{"compound": "bixbyite indium sesquioxide", "system": "Si_In–Zn_In pair, charge 0, C1 symmetry, local vibrational mode: the 3rd highest of 4 found about its light atoms", "method": "RPBE at r2SCAN's lattice", "remark": "its lab check passed, but had no case like this; the structure may be metastable in r2SCAN", "harmonic vibrational frequency [1/cm]": 714}
{"compound": "diamond cubic Si", "space_group": "Fd-3m", "system": "Al on Si's site next to N on Si's site, charge -1, Cs symmetry, local vibrational mode: the 2nd highest of 2", "method": "PBEsol at r2SCAN's lattice", "harmonic frequency calculated in the 64-atom host supercell with one k-point [1/cm]": 603}
{"compound": "amorphous SiO2 with a surface OH density of 4.1 nm⁻²", "system": "band of the symmetric C-H stretch of CH3 bonded to Si (2 modes per cell) at the reacting site after the step O-H* + SiMe3(OMe) → O-SiMe2(OMe)* + CH4, simulation cell of 1.5 nm²", "method": "PBEsol", "remark": "such values missed their lab check in r2SCAN+rVV10; one small patch, and a learned potential made the glass; the product may have lower forms", "harmonic vibrational frequency (intensity-weighted average) [1/cm]": 2951}
{"compound": "β-Si3N4(0001) with 6.0 NH2/nm² and 6.0 NH/nm²", "system": "band of the rock of NH2 bonded to Si (2 modes per cell) at the reacting site after the step N-H* + Si(nPr)(OMe)3 → N-Si(nPr)(OMe)2* + MeOH, simulation cell of 1.5 nm²", "method": "rev-vdW-DF2", "remark": "such values missed their lab check in r2SCAN+rVV10; the product may have lower forms", "harmonic vibrational frequency (intensity-weighted average) [1/cm]": 900}
{"compound": "hydroxylated α-Al2O3(0001) with a bridging OH density of 15.3 nm⁻²", "system": "band of the symmetric Si-C stretch of CH3 bonded to Si (one mode per cell) at the reacting site after the step O-H* + O-SiMe2(NMe2)* → (O)2SiMe2* + HNMe2 (earlier: SiMe2(NMe2)2 binds at O-H and loses NMe2 as HNMe2), simulation cell of 1.4 nm²", "method": "r2SCAN+rVV10", "remark": "such values missed their lab check in r2SCAN+rVV10; the product may have lower forms", "harmonic frequency [1/cm]": 709, "harmonic band position after H → D exchange [1/cm]": 633}
{"compound": "amorphous InGaZnO4 with a surface OH density of 6.9 nm⁻²", "system": "band of the bend of OH bonded to Ga and In (the lower in wavenumber of 2 such; one mode per cell) at the reacting site after the step O-H* + Si(OEt)4 → O-Si(OEt)3* + EtOH, simulation cell of 1.2 nm²", "method": "PBEsol", "remark": "such values missed their lab check in r2SCAN+rVV10; one small patch, and a learned potential made the glass; the product may have lower forms; less sure, as it couples to atoms that were held", "harmonic frequency [1/cm]": 432}
{"compound": "clean GaN(10-10)", "system": "band of the Mo-O stretch of O bonded to Ga and Mo (one mode per cell) at the reacting site after the step MoO2Cl2 → MoO2Cl* + Cl*, simulation cell of 1.0 nm²", "method": "rev-vdW-DF2", "remark": "the product may have lower forms", "harmonic frequency [1/cm]": 778}
{"compound": "clean InP(110)", "system": "band of the antisymmetric Si-C stretch of CH3 bonded to Si (mixed with the rock of CH3 bonded to Si; one mode per cell) at the reacting site after the step SiMe3(NMe2) → SiMe3* + NMe2*, simulation cell of 1.5 nm²", "method": "r2SCAN+rVV10", "remark": "the product may have lower forms", "harmonic frequency [1/cm]": 689, "harmonic band position after H → D exchange [1/cm]": 549}
{"compound": "pristine Ru(0001)", "system": "band of the symmetric Ti-Cl stretch of Cl bonded to Ru and Ti (mixed with the Ti-Cl stretch of Cl bonded to two Ru and Ti; Ru-Ti stretch of Ti bonded to three Cl and Ru; one mode per cell) at the reacting site after the step TiCl4 → TiCl3* + Cl*, simulation cell of 1.0 nm²", "method": "r2SCAN+rVV10", "remark": "such values missed their lab check in r2SCAN+rVV10; the product may have lower forms", "harmonic frequency [1/cm]": 331}
{"compound": "4H-carborundum", "system": "Si_C–V_C pair, 4H polytype, charge -1, C1 symmetry, local vibrational mode: the highest of 2, mainly a stretch of Si-Si, in a phonon gap", "method": "HSE06 at r2SCAN's lattice", "remark": "its lab check passed, but had no case like this", "harmonic vibrational frequency [1/cm]": 660}
{"compound": "hydroxylated h-La2O3(0001) slab carrying 10.0 OH groups per nm²", "system": "band of the Si-O stretch of O bonded to three La and Si (mixed with the symmetric La-O stretch of O bonded to three La and Si; one mode per cell) at the reacting site after the step O-H* + SiMe3(NMe2) → O-SiMe3* + HNMe2, simulation cell of 1.2 nm²", "method": "rev-vdW-DF2", "remark": "such values missed their lab check in r2SCAN+rVV10; one of several forms of this termination; the product may have lower forms", "harmonic frequency [1/cm]": 914}
{"compound": "AlN(10-10) with 1 ML OH atop surface Al and 1 ML H atop surface N (one per site)", "system": "band of the Al-O stretch of O bonded to Al and Hf (mixed with the Hf-O stretch of O bonded to Al and Hf; one mode per cell) at the reacting site after the step O-H* + Hf(NMe2)4 → O-Hf(NMe2)3* + HNMe2, simulation cell of 0.9 nm²", "method": "r2SCAN+rVV10", "remark": "noisy force constants; the product may have lower forms", "harmonic frequency [1/cm]": 901, "harmonic band position after H → D exchange [1/cm]": 908}
{"compound": "bare Ge(001)-2×1", "system": "gain peak (mostly the antisymmetric Ge-H stretch of GeH3 bonded to Ge) in the infrared difference spectrum (after less before, reacting groups only, field normal to the surface, 20 cm-1 line width) of the step GeH4(g) → GeH3* + H* (at the two atoms of one dimer (bare Ge and bare Ge)), simulation cell of 2.6 nm²", "method": "r2SCAN+rVV10", "remark": "the product may have lower forms", "harmonic frequency [1/cm]": 2142}
{"compound": "bare Mo(110)", "system": "band of the C-H stretch of CH bonded to two C, Mo and Pt (mixed with the C-H stretch of CH bonded to two C and three Mo; one mode per cell) at the reacting site after the step Pt(MeCp)Me3 → Pt(MeCp)Me2* + Me*, 1.1 nm² cell", "method": "r2SCAN+rVV10", "remark": "such values missed their lab check in r2SCAN+rVV10; other bonds also changed, which the equation doesn't show; the product may have lower forms", "harmonic frequency [1/cm]": 3009, "band position with Morse anharmonic correction [1/cm]": 2866, "harmonic band position after H → D exchange [1/cm]": 2213}